With HSE06, we obtain for Hg3Sb2Br2 in P-1 a computed minimum direct band gap of 1.25 eV, a computed band gap including spin-orbit coupling of 0.42 eV and a computed minimum direct band gap with spin-orbit coupling of 1.24 eV.
Calculations on C9H14Cl6N2O4 in P2_1, #4 with HSE06 yield a computed minimum direct band gap of 5.66 eV and a computed band gap including spin-orbit coupling of 5.65 eV.
Calculations on Cs3RbCd2Br8 in P-3m1 with HSE06 yield a computed minimum direct band gap of 4.68 eV, a computed band gap including spin-orbit coupling of 4.51 eV and a computed minimum direct band gap with spin-orbit coupling of 4.51 eV.
With HSE06, we obtain for WTa2O6 in P4_2/mnm, #136 a computed minimum direct band gap of 1.25 eV.
Calculations on HgKPS4 in P2_1/m, #11 with HSE06 yield a computed minimum direct band gap of 2.47 eV, a computed band gap including spin-orbit coupling of 2.36 eV and a computed minimum direct band gap with spin-orbit coupling of 2.46 eV.
With HSE06, we obtain for AmBe2K2F8 in R-3m, #166 a computed minimum direct band gap of 2.48 eV.
Calculations on HgCdSe2 in R3m with HSE06 yield a computed minimum direct band gap of 0.53 eV, a computed band gap including spin-orbit coupling of 0.41 eV and a computed minimum direct band gap with spin-orbit coupling of 0.41 eV.
Calculations on AuCs4HCl2 in P2/m, #10 with HSE06 yield a computed minimum direct band gap of 3.42 eV, a computed band gap including spin-orbit coupling of 3.28 eV and a computed minimum direct band gap with spin-orbit coupling of 3.35 eV.
With HSE06, we obtain for PuBe2RbF8 in R32, #155 a computed minimum direct band gap of 3.75 eV.
Calculations on K4P4O12·2H2O in P-1 with HSE06 yield a computed minimum direct band gap of 7.08 eV and a computed band gap including spin-orbit coupling of 7.08 eV.
Experiment gives AlAgO2 (orthorhombic β, Pna21) a band gap of 2.95 eV. With GW (G₀W₀@r2SCAN), we obtain for 2H-AlAgO2 a computed minimum direct band gap of 4.09 eV, a Z_VBM of 0.76, a quasiparticle residue at the bottom of the conduction band of 0.79, a computed band gap including spin-orbit coupling of 2.93 eV and a computed minimum direct band gap with spin-orbit coupling of 4.05 eV.
Calculations on FeSrK2O4 in I-4, #82 with HSE06 yield a computed minimum direct band gap of 3.11 eV.